DFT results

| compound | space group | system | functional | remark | result |
|---|---|---|---|---|---|
| Ni₂Si | Pnma | Hf impurity, rich limits set by the pure elements or spontaneous vacancies, ignoring other compounds | PBEsol on r2SCAN geometries | the same calculation in r2SCAN missed its lab check | Q (V_Ni mechanism, equilibrium, Ni-rich, from the most stable site) 4.44 eV; Q (V_Ni mechanism, equilibrium, Si-rich, from the most stable site) 1.80 eV |
| Al₃Ni₂ | P-3m1 | In impurity, rich limits set by the pure elements or spontaneous vacancies, ignoring other compounds | RPBE on r2SCAN geometries | the same calculation in r2SCAN missed its lab check; this route is in doubt | Q (V_Ni mechanism, equilibrium, Ni-rich, from the most stable site) 6.15 eV; Q (V_Al mechanism, equilibrium, Ni-rich, from the most stable site) 2.41 eV; Q (V_Ni mechanism, equilibrium, Al-rich, from the most stable site) 2.18 eV; Q (V_Al mechanism, equilibrium, Al-rich, from the most stable site) 3.40 eV |
| Ni₃Si | Pm-3m | Ge impurity, rich limits set by the pure elements or spontaneous vacancies, ignoring other compounds | optB86b-vdW on r2SCAN geometries | the same calculation in r2SCAN missed its lab check; this route is in doubt | Q (V_Ni mechanism, equilibrium, Ni-rich, from the most stable site) 4.02 eV; Q (V_Ni mechanism, equilibrium, Si-rich, from the most stable site) 1.64 eV |